crystal & space group & theory & states at the Fermi level [per eV per atom] \\
\hline
Au2Ba6Ga & Fmmm & r²SCAN+rVV10 & 0.73 \\
Cu2NiPd9 & P4/mmm & r²SCAN & 1.05 \\
AsFeORa & P4/nmm & r²SCAN & 0.68 \\
Ag3MnBr2Cl6 & P-1 & r²SCAN+U+rVV10 & 0.35 \\
CoPt3 & Imm2 & r²SCAN & 0.98 \\
FeSbV & P-3m1 & r²SCAN & 0.28 \\
Ca2La3Mg2 & Cmmm & r²SCAN & 1.04 \\
As2NiO & C2/m & r²SCAN & 0.24 \\
CuIn2Sr8 & C2/m & r²SCAN & 0.57 \\
In3Pd4Ti2 & C2/m & r²SCAN & 0.63 \\
BaRu2Si2Sr & P4mm & r²SCAN+rVV10 & 0.42 \\
CoFeGe2Y & I-4m2 & r²SCAN & 0.31 \\
CaLa2Ru & R3m & r²SCAN & 0.58 \\
CaSr3Zn2 & P4mm & r²SCAN & 0.50 \\
B2Co8LaY & P6/mmm & r²SCAN & 0.50 \\
Gd2CoGe2 & C2/m & r²SCAN & 0.54 \\
BaCa2Cu & P4/mmm & r²SCAN & 0.52 \\
MnN & P63/mmc & r²SCAN & 0.26 \\
Cl3IrSr4 & P2/c & r²SCAN+rVV10 & 0.12 \\
Sr2Zn & I4/mmm & r²SCAN & 0.48 \\
CeCu2Si2Y & P-3m1 & r²SCAN & 0.46 \\
In2Mn3O8 & P-1 & r²SCAN+U & 0.21 \\
Ga4MnSc & Pmma & r²SCAN & 0.38 \\
Ba3Pd & Imm2 & r²SCAN+rVV10 & 0.57 \\
CCaLa2 & P-3m1 & r²SCAN & 0.69 \\
CoFe2Ni6Y3 & R-3m & r²SCAN & 0.58 \\
O4Rh2Sr & I41 & r²SCAN & 0.32 \\